Simulation summary

gas-phase protolysis Ti(N(CH3)2)4 + NH3 → Ti(N(CH3)2)3(NH2) + HN(CH3)2 by PBE0-D3(BJ)//ωB97X-D3(BJ) (remark: the same calculation in ωB97M-V missed its lab check on activation energies) => activation enthalpy at 298 K (from separated reactants, singlet path) 42.9 kJ/mol
interstitial H near the strained-Si0.5Ge0.5/Si(001) interface (pseudomorphic), Δz = 4.1 Å into Si from interface 1, 2 Si bonded in the +1 state, 1 Si in the -1 state by HSE06 (remark: one site in one model; a metastable level; this method missed its lab check) => transition level above valence band of Si (0/-1) 0.64 eV, transition level below conduction band of Si (0/-1) 0.49 eV
Sn-substituted anatase TiO2 (4 Sn on Ti sites per 8 formula units), single stress-free SQS cell, P2221, axes as in undistorted anatase, a ≤ b, mechanically clamped monodomain at 0 K by LDA (remark: the same calculation in r2SCAN+rVV10 missed its lab check) => permittivity between fields of ±1 MV/cm (along b) 41.4, polarization induced by 1 MV/cm (along b) 3.58 μC/cm², energy density stored at 1 MV/cm (along b) 1.70 J/cm³
the gas-phase dissociative electron attachment e⁻ + FeCp(CO) → FeCp⁻ + CO by r2SCAN-D4//ωB97X-D3(BJ) (remark: not checked against measurements) => thermochemical threshold energy at 0 K 1.48 eV